First-principles data

[DFT-r2SCAN] CaSr₂F₇ (C2/m): energy above hull = 65 meV/atom, cohesive energy = 4.94 eV/atom, density = 4.10 g/cm³
[r2SCAN+rVV10] Bi₂AgO₃F (P2₁/m): electron mass (along b) = 0.49 m_e, electron mass (at 2° from c) = 0.79 m_e, electron mass (at 2° from the normal to the bc plane) = 2.4 m_e